DFT results

According to PW6B95-D3(BJ)//ωB97X-D3(BJ) (ωB97X-V for some structures), the reactant complex of the gas-phase ligand exchange Ni(acac)2 + SiH2I2 → Ni(acac)I + SiH2IOC(CH3)(CHC(CH3)(O)) (triplet; acac: acetylacetonate) (remark: not checked against measurements; a ground state's spin is unsure) has a H(298 K) − ΣH(free reactants, 298 K) of -35.3 kJ mol⁻¹. According to LAK ΔSCF on r2SCAN geometries, an O atom (of a hydroxyl; neighbours Ga at 1.84 Å (which has 4 O), Ga at 1.88 Å (4 O); H at 0.996 Å; 1.0 Å from the defect) at interstitial H (charge -1; as a hydroxyl; nearest metals Ga at 2.4 Å, Ga at 2.5 Å, Zn at 2.8 Å, Ga at 2.8 Å and Zn at 3.3 Å) in amorphous Ga-Zn mixed oxide with a molar Ga-to-Zn ratio of 1:2 (remark: a learned potential made the glass; it may ionize in a larger cell; metals trap two of the electrons, and in HSE06 such forms are almost never as stable as charge +1; includes a lasting rearrangement of the glass; without the cell's charged background, about 0.2 eV higher per unit of positive charge) has an O 1s core-level shift (CLS) from the mean O binding energy in the pristine film of 2.01 eV.